DFT-r2SCAN predicts that Lu2Ir2Al (space group Immm) has an enthalpy of formation of -1.1 eV/atom. DFT-r2SCAN predicts that Ga27GeAs26 (space group F-43m, No. 216) has an enthalpy of formation of -0.4 eV/atom.